At the DFT-PBEsol level, a substitutional Ta impurity in Ru (remark: this method missed its lab check) shows a change in formation energy at a hydrostatic volume change of -1.5% of 132 meV, a change in formation energy at a hydrostatic volume change of +1.5% of -128 meV, a change in formation energy at -2% biaxial strain in the (001) plane of 222 meV, a change in formation energy at +2% biaxial strain in the (001) plane of -202 meV, a change in formation energy at -1% strain under uniaxial stress along [100] of 38 meV and a change in formation energy at +1% strain under uniaxial stress along [100] of -38 meV. According to r²SCAN ΔSCF on r²SCAN+rVV10 geometries, a surface Hf atom (bonded to 6 O and H, and to C of the adsorbate; 1.6 Å below the adsorbate-free surface's top heavy atom) beside intact adsorbed ZnEt2 on hydroxylated (-111) surface of monoclinic HfO2 with 2.3 terminal and 2.3 bridging OH groups per nm² (θ = 0.76 nm⁻²) (remark: its lab check passed, but had no case like this; less sure for a transition metal in a compound) has a core-level Hf 4f7/2 binding-energy shift (relative to the substrate's own line) of 0.07 eV, an initial-state part of the Hf 4f7/2 shift (relative to the substrate's own line) of 0.09 eV and a final-state (screening) part of the Hf 4f7/2 shift (relative to the substrate's own line) of -0.02 eV.